According to r²SCAN, fcc Ir Σ3(112)[1-10] symmetrical tilt grain boundary with Ti solute (Ir substitutional site, 1.4 Å off the boundary plane, 1 solute/0.72 nm²) (remark: this method missed its lab check) has an energy of the segregated solute minus that of the solute on a substitutional site in bulk Ir of 0.23 eV.

At the r²SCAN level, cobalt at the coincidence-lattice interface of iridium (111) with the aluminum-terminated (0001) face of α-phase Al2O3 (solute on the most compressed Ir site, one per 0.77 nm², 3:1 cell match, 30° rotation, Al2O3 strain -1.1% and -1.1%) (remark: not checked against measurements; an idealized interface, with no sites tried inside the Al2O3; the cell's two interfaces act on each other across the thin layer) shows an energy of the segregated solute minus that of the solute on a substitutional site in bulk Ir of -0.42 eV.